AsCV<sub>2</sub> (P6<sub>3</sub>/mmc, No. 194) by SCAN => spin magnetic moment μ<sub>S</sub> on the vanadium atom 0.00 μB